First-principles data

formula  case  theory  remark  thickness-mode electromechanical coupling coefficient kt² [%]
Si-doped wurtzite AlN with Si on 6.25% of cation sites and charge-compensating vacancies on 2.08% of cation sites  (0001) film at +2% biaxial strain, one quasi-random Al44Si3N48 cell  LDA  the same calculation in r2SCAN+rVV10 missed its lab check  13.9
wurtzite Ga0.75Sc0.25N doped with 12.5% Lu on the cation sites  stress-free, one quasi-random Ga30Sc12Lu6N48 cell  HSE06  not checked against measurements  15.2
wurtzite Zn0.67Mg0.33O doped with 16.7% Be on the cation sites  stress-free, one quasi-random Zn24Mg16Be8O48 cell  PBEsol  not checked against measurements  10.4
wurtzite AlN co-doped with Mg (4.17% of cation sites) and Ge (4.17% of cation sites)  stress-free, one quasi-random Al44Mg2Ge2N48 cell  r2SCAN+rVV10  this method missed its lab check  6.7